{"compound": "monoclinic NaCuPaSe4", "space_group": "P2_1/m, No. 11", "method": "r²SCAN", "calculated band gap [eV]": 0.00}
{"compound": "rhombohedral K3AgSe2", "space_group": "R-3c, No. 167", "method": "HSE06", "calculated band gap [eV]": 2.97}
{"compound": "orthorhombic La4GaBiO", "space_group": "Cmcm, No. 63", "method": "r²SCAN+rVV10", "calculated band gap [eV]": 0.00}
{"compound": "SnTaO3", "space_group": "C2", "method": "HSE06", "calculated band gap [eV]": 0.06}